{"formula": "cubic PdSnBi", "sg": "F-43m", "xc": "r2SCAN+rVV10", "reflection dip wavelength λ_dip [nm]": 610, "reflectance R(λ_dip) [%]": 61}
{"formula": "orthorhombic La2AuGa", "sg": "Amm2", "xc": "DFT-r2SCAN", "real relative permittivity (n² − k²) at 633 nm": -4.5, "ε″(633 nm)": 18}
{"formula": "monoclinic NaGa2VO6", "sg": "C2/c", "xc": "DFT-HSE06", "theoretical minimum direct band gap [eV]": 4.40, "theoretical band gap in the presence of spin-orbit coupling [eV]": 4.37}
{"formula": "orthorhombic La7Ir2Sn2", "sg": "Imm2", "xc": "DFT-r2SCAN", "net spin moment [μB/atom]": 0.20}